First-principles data

TASK predicts that LiCu2Ge [Fm-3m] (remark: not checked against measurements) has a ρ₀λ figure of merit in the constant-mean-free-path approximation of 9.38 ×10⁻¹⁶ Ω m².

r2SCAN meta-GGA gives a self-supporting film (orientation (112), thickness 1.74 nm) of tantalum phosphide [I4_1md] (16 atomic layers, unlike faces with the top one Ta-terminated, 300 K, current along [1-10], by projection on atomic spheres) (remark: magnetic here, unlike the bulk, perhaps spuriously; functionals differ widely on its moments) a proportion of the total ballistic conductance G_bal in atomic plane 13 from the top (a plane of tantalum) of 6.9 %, a proportion of the total ballistic conductance G_bal in atomic plane 14 from the top (a plane of phosphorus) of 0.8 %, a proportion of the total ballistic conductance G_bal in atomic plane 15 from the top (a plane of tantalum) of 22.0 % and a proportion of the total ballistic conductance G_bal in atomic plane 16 from the top (a plane of phosphorus) of 1.9 %.

ωB97M-V//ωB97X-D3(BJ) gives the gas-phase dissociative ionization e⁻ + ScCl3(NCMe) → ScCl2(NCMe) + Cl⁺ + 2 e⁻ (NCMe: acetonitrile) (remark: not checked against measurements) a thermochemical threshold at 0 K of 17.99 eV.

scalar-relativistic CCSD(T) predicts that a two-atom system of uncharged Ne and Lu in free space (lowest electronic state found, relative to the separate atoms) (remark: not checked against measurements) has an energy relative to the separated atoms at R = 0.25 Å of 6802.8 eV, an energy relative to the separated atoms at R = 0.3 Å of 4393.5 eV, an energy relative to the separated atoms at R = 0.35 Å of 2910.9 eV, an energy relative to the separated atoms at R = 0.4 Å of 1997.3 eV, an energy relative to the separated atoms at R = 0.45 Å of 1417.5 eV and an energy relative to the separated atoms at R = 0.5 Å of 1030.4 eV.